{"compound": "freestanding anatase-phase (I41/amd) TiO2 nanosheet with (001) faces and 6 cation layers", "system": "2 by 2 cell, top and bottom faces each with 3 × (O removed, NH put in its place) per 57 Å² cell", "method": "r²SCAN+rVV10", "remark": "not checked against measurements", "mean bond length in cation plane 1 from each surface, averaged over both sides [Å]": 1.916, "mean bond length in cation plane 2 from each surface, averaged over both sides [Å]": 1.951, "mean bond length in cation plane 3 from each surface, averaged over both sides [Å]": 1.945}
{"compound": "free-standing cubic (P-43m) ZrO2(111) slab with 5 cation layers", "system": "each surface carrying 4 added H2O per 45 Å²", "method": "r²SCAN+rVV10", "remark": "not checked against measurements; the film left that phase as it relaxed, and what it became depends on the search; some molecules are loosely bound and turn easily; sensitive to the arrangement of H", "mean cation–anion bond length in cation layer 1 (numbered from the higher-vacuum-level side) [Å]": 2.127, "mean cation–anion bond length in cation layer 2 (numbered from the higher-vacuum-level side) [Å]": 2.136, "mean cation–anion bond length in cation layer 3 (numbered from the higher-vacuum-level side) [Å]": 2.148, "mean cation–anion bond length in cation layer 4 (numbered from the higher-vacuum-level side) [Å]": 2.150, "mean cation–anion bond length in cation layer 5 (numbered from the higher-vacuum-level side) [Å]": 2.131}
{"compound": "a free-standing (011) film of 8 cation layers cut from monoclinic (P21/c) HfO2", "system": "with 1 HF taken up on each face per 37 Å² cell", "method": "r²SCAN+rVV10", "remark": "not checked against measurements", "mean bond length in cation plane 1 from each surface, averaged over both sides [Å]": 2.077, "mean bond length in cation plane 2 from each surface, averaged over both sides [Å]": 2.124, "mean bond length in cation plane 3 from each surface, averaged over both sides [Å]": 2.122, "mean bond length in cation plane 4 from each surface, averaged over both sides [Å]": 2.123}
{"compound": "free-standing (110) slab of monoclinic (P21/c) Hf0.5Zr0.5O2 with 8 cation layers", "system": "ordering: alternating Hf/Zr planes, surface substitution: O → 2 F, substitutions per face per cell: 2, cell area: 38 Å²", "method": "r²SCAN+rVV10", "remark": "not checked against measurements", "mean cation–anion bond length in cation layer 1 (numbered from the higher-vacuum-level side) [Å]": 2.054, "mean cation–anion bond length in cation layer 2 (numbered from the higher-vacuum-level side) [Å]": 2.124, "mean cation–anion bond length in cation layer 3 (numbered from the higher-vacuum-level side) [Å]": 2.137, "mean cation–anion bond length in cation layer 4 (numbered from the higher-vacuum-level side) [Å]": 2.135, "mean cation–anion bond length in cation layer 5 (numbered from the higher-vacuum-level side) [Å]": 2.136, "mean cation–anion bond length in cation layer 6 (numbered from the higher-vacuum-level side) [Å]": 2.137}